When Ag5Pt [P-6m2] is calculated with TM, the formation energy is -0.01 eV per atom.

We ran r²SCAN on MgNa2KH5 [Immm] and found that its formation energy is -0.30 eV per atom.

When InTe [Pnnm] is calculated with GGA-PBEsol, the formation energy is -0.26 eV per atom. Experimentally, InTe (I4/mcm) has a formation enthalpy of -17.2 kcal/mol (298 K).

We ran GGA-PBEsol on AlCuRh2 [P4/mmm] and found that its formation energy is -0.52 eV per atom.